Simulation summary

ReNbLa₂N₆ (space group Pc) / r2SCAN+rVV10 / density: 8.17 g/cm³ / energy above competing phases: -26 meV/atom / cohesive energy: 6.44 eV/atom
V₂CdO₄ (space group Fddd) / DFT (r2SCAN) / density: 5.63 g/cm³ / cohesive energy: 5.36 eV/atom; vs expt.: V2CdO4 (Fd-3m): density 5500 kg/m³, or 5.5 g/cm³